{"compound": "Sn5S7", "space_group": "P-3m1", "method": "mBEEF", "calculated bandgap energy [eV]": 0.0}
{"compound": "C26H8I2F14N2O4", "space_group": "P-1, no. 2", "method": "optB88-vdW", "remark": "doubtful", "electron effective mass [m_e]": 3.48}
{"compound": "rock-salt CdSe", "method": "DFT-LDA", "near-Fermi-level density of states (DOS, window half-width ≈ 0.2 eV) [states/eV per atom]": 0.349, "average Fermi velocity [10⁵ m/s]": 4.209, "VRH shear modulus G [GPa]": 36.22, "Young's modulus E in the Hill approximation [GPa]": 94.48, "ν_VRH": 0.304, "isotropic aggregate V_P [km s⁻¹]": 4.216, "expt.": "CdSe (P63mc): shear modulus = 15 GPa (polycrystal, 298 K), Young's modulus = 42 GPa, Poisson's ratio = 0.37, longitudinal speed of sound = 3.86 km/s (single crystal, 300 K, piezoelectrically active mode)"}
{"compound": "CrRh3", "space_group": "Pm-3m, no. 221", "system": "uniaxially strained by +3.6% along [111]", "method": "LAK", "near-Fermi-level density of states (DOS, window half-width ≈ 0.2 eV) [states/eV per atom]": 1.025, "average Fermi velocity [10⁵ m/s]": 4.850, "spin polarization P close to the Fermi level [%]": 23.37, "max. atomic spin moment m_s [Bohr magnetons]": 3.098}
{"compound": "Sn4SiCGe4", "space_group": "P1, no. 1", "system": "+1% biaxial (001) strain at constant perpendicular cell length", "method": "optPBE-vdW", "ΔE vs. the undeformed cell [meV per atom]": 1.957, "mean biaxial stress (tension positive) [GPa]": 1.323}
{"compound": "Pt4Zr4CN", "space_group": "C2/m", "system": "on the lattice of Hf4Zr4CN", "method": "HSE", "near-Fermi-level density of states (DOS, window half-width ≈ 0.2 eV) [states/eV per atom]": 0.508}
{"compound": "Fe2CoNi", "space_group": "P4/mmm, no. 123", "system": "-4.5% biaxial (110) strain at constant perpendicular cell length", "method": "LDA (VWN)", "magnetic moment [μB/atom]": 1.8}
{"compound": "Li6Cu2In", "space_group": "Immm, no. 71", "method": "SOGGA11", "near-Fermi-level density of states (DOS, window half-width ≈ 0.2 eV) [states/eV per atom]": 0.406}
{"compound": "TaRuCoGa", "space_group": "F-43m", "system": "+2% biaxial strain in the (111) plane, other dimensions held", "method": "GGA-PBEsol", "near-Fermi-level density of states (DOS, window half-width ≈ 0.2 eV) [states/eV per atom]": 0.505, "average Fermi velocity [10⁵ m/s]": 2.778, "spin polarization P close to the Fermi level [%]": 64.33, "max. atomic spin moment m_s [Bohr magnetons]": 0.832, "magnetocrystalline anisotropy K per atom (K > 0 for an easy axis) [meV per atom]": 0.010, "magneto-crystalline anisotropy energy (MAE) per volume (positive values favour an easy axis) [MJ/m³]": 0.118}
{"compound": "Fe2TlTe3", "space_group": "Cmcm, no. 63", "system": "90° spin-spiral state", "method": "AM05", "near-Fermi-level density of states (DOS, window half-width ≈ 0.4 eV) [states/eV per atom]": 0.709, "max. atomic spin moment m_s [Bohr magnetons]": 1.966, "total energy with respect to the ferromagnetically initialised state [meV per Fe atom]": -30.12}
{"compound": "CaAu4As2", "space_group": "R-3m, no. 166", "system": "lattice parameters set to CaAu4Sb2 values", "method": "r²SCAN", "average nearest-neighbor distance [Å]": 2.695, "⟨d_NN⟩ (As site, 4-fold coordination) [Å]": 2.665}
{"compound": "V6MnCo", "space_group": "Cmmm, no. 65", "system": "ordered Cmmm structure", "method": "MACE-MPA-0 (machine-learned potential)", "volume per atom [A^3/atom]": 13}
{"compound": "SrAg2Ga3", "space_group": "P6/mmm", "method": "r²SCAN", "a [Å]": 5.608, "unit cell dimension c [Å]": 4.439, "ρ [g cm⁻³]": 7.040, "average nearest-neighbor distance [Å]": 2.829}
{"compound": "Cd3Be5Te8", "space_group": "R3m, no. 160", "method": "PET-MAD-S 1.6 (machine-learned potential)", "B_0 [GPa]": 46}
{"compound": "TlNaBi2Ti4O12", "space_group": "Amm2, no. 38", "method": "HSE", "calculated bandgap energy [eV]": 3.2}
{"compound": "AlBNP", "space_group": "P3m1, no. 156", "method": "optB86b-vdW", "calculated bandgap energy [eV]": 0.0}